## wurtzite AlN [P63mc], Hf on Al's site next to a vacancy of N, charge +1, spin 1/2, about Cs symmetry, nucleus: Al with 3 N at 1.88 to 1.91 Å, 3.01 Å from the atom with the most spin, mean of 2 alike
PBEsol on HSE06 geometries results
²⁷Al quadrupolar coupling constant: 7.38 MHz
Voronoi atomic spin population ρ: 0.143 electrons

## alpha-aluminum oxide [R-3c], Os-for-Al substitution, charge +2, spin 3/2, about C3 symmetry, nucleus: Al with 6 O at 1.84 to 1.98 Å, 3.52 Å from the atom with the most spin, mean of 3 alike
PBEsol on HSE06 geometries results
remark: the sign means little, as η is near 1
²⁷Al quadrupolar coupling constant: 2.33 MHz